DFT results

Crystal; Theory; Remark; Result
film of cubic BN(110) on YNiBi(110); r2SCAN+rVV10; -; "interfacial work of separation 1.39 J/m²; shortest distance across the interface 2.03 Å; interface dipole Δ 1.33 eV"
R-3c InF3(01-12) on P21/c Mg3P2O8(011); r2SCAN+rVV10; -; "interfacial work of separation 1.00 J/m²; shortest distance across the interface 1.92 Å; interface dipole Δ -1.22 eV"
WSeS/Mo0.75W0.25Se2 heterobilayer; r2SCAN+rVV10 with HSE06 band edges; -; conduction band discontinuity ΔEc (positive if higher in WSeS) -0.230 eV
Fm-3m Cu(100) on P-421m BaS3(100), fit 3; r2SCAN+rVV10 with HSE06 band edges; this method failed a lab check: a barrier's change between two metals on one substrate; "n-type SBH 1.03 eV; p-type SBH 1.42 eV"